Simulation summary

DFT-PBEsol gives the Cr<sub>Rh</sub> defect in RhSn<sub>2</sub> (I4/mcm, No. 140) (1 of 8 replaced) (remark: doubtful) a total spin moment per cell of 2.455 μB.

DFT-HSE06 predicts that a (10-11) slab of hexagonal close-packed Al (15.3 Å thick layer) has a computed bandgap energy of 0.00 eV. As measured, bulk Al (phase not stated) has a band gap of 0 eV (a metal, no gap).

r2SCAN0 predicts that the V<sub>O</sub><sup>×</sup> defect (site 3 of 6) in ZrTiGe<sub>4</sub>O<sub>12</sub> (C2, No. 5) (supercell size: 36 atoms) has a computed maximum bandgap in the neighbourhood of the Fermi energy of 3.826 eV and a computed gap between the highest occupied and lowest unoccupied levels of 3.826 eV.

AM05 predicts that a (110) film of RhCu<sub>4</sub>Al<sub>5</sub> (approximately 9 Å thick, {310} in cubic notation, with cobalt replacing the outermost copper) has a vacuum work function of 3.91 eV.

DFT-r2SCAN predicts that the (100) surface of Ni4Au2Sn7 (C2/m) (13.2 Å film) has a density of states within about 0.2 eV of the Fermi energy of 0.437 states/eV per atom.

DFT-HSE06 gives BaCa<sub>4</sub>Te<sub>5</sub> (C2/m, No. 12) a computed maximum bandgap in the neighbourhood of the Fermi energy of 2.341 eV and a computed gap between the highest occupied and lowest unoccupied levels of 2.341 eV.

DFT-PBEsol gives the V<sub>Pb</sub><sup>×</sup> defect (site 3 of 3) in Pb<sub>5</sub>Sn<sub>2</sub>S<sub>7</sub> (P-1, No. 2) (28 atoms per supercell, pure elements as reference) a defect formation enthalpy ΔH<sub>f</sub> of 1.66 eV.

DFT-HSE06 gives Sc<sub>4</sub>TiIn<sub>5</sub> (P4/mmm, No. 123) a computed bandgap energy of 0.00 eV.

DFT-PBEsol predicts that a (100) film of ScIn<sub>4</sub>N<sub>5</sub> (film thickness ~7 Å, {310}-oriented with respect to the parent cubic axes) has a computed bandgap energy of 0.00 eV.

DFT-HSE06 predicts that the (100) surface of CoIn2 (Fddd) (5.2 Å film) has a density of states within about 0.2 eV of the Fermi energy of 0.364 states/eV per atom, a spin polarization near the Fermi level of 12.66 % and a largest on-site spin moment of 1.888 μB.

rev-vdW-DF2 predicts that the (010) surface of HfSb2 (Pnnm) (3.7 Å film) (remark: doubtful) has a density of states within about 0.2 eV of the Fermi energy of 1.001 states/eV per atom.

DFT-PBEsol gives a thin film exposing the (100) face of YMn2GeSi (about 8 Å thick, with Re for the outermost Mn) a vacuum work function of 4.47 eV.